We ran rev-vdW-DF2 on an ordered monolayer of the carboxylic acid C19H38O2 (R-COOH → RCOO* + ½ H2, R = octadecyl) on pristine Pt(111) (molecules packed at 4.28 per nm², 2 to a cell) and found that its number of gauche dihedrals in the tail chains is 0 per cell, its average number of bonds formed with the substrate is 2 per molecule and its mean O_ads–Pt_surf bond length is 2.12 Å.
We ran rev-vdW-DF2 on an ordered monolayer of the thiol C18H38S (R-SH → RS* + H*, R = octadecyl, H* on a surface anion) on bare tetragonal SrTiO3(001), TiO2-ended (molecules packed at 3.3 per nm², 1 to a cell) and found that its number of gauche dihedrals in the tail chains is 0 per cell, its average number of bonds formed with the substrate is 1 per molecule and its adsorbate sulfur to surface titanium bond length is 2.36 Å.
When an ordered monolayer of the silanetriol C4H12O3Si (O-H* + R-Si(OH)3 → O-Si(OH)2R* + H2O, R = butyl) on hydroxylated m-ZrO2(-111), 4.5 bridging OH groups per nm² (molecules packed at 2.25 per nm², 1 to a cell) is calculated with rev-vdW-DF2 (remark: the silanes aren't cross-linked; protons moved, so the layer isn't quite the equation's product; includes a rearrangement of the surface), the number of gauche dihedrals in the tail chains is 0 per cell, the average number of bonds formed with the substrate is 2 per molecule, the adsorbate silicon to surface oxygen bond length is 1.64 Å and the adsorbate oxygen to surface zirconium bond length is 2.18 Å.
We ran rev-vdW-DF2 on an ordered monolayer of the amine C12H27N (R-NH2 → RNH2*, R = dodecyl) on pristine Rh(111) (molecules packed at 4.02 per nm², 1 to a cell) and found that its number of gauche dihedrals in the tail chains is 0 per cell, its average number of bonds formed with the substrate is 1 per molecule and its adsorbate nitrogen to surface rhodium bond length is 2.15 Å.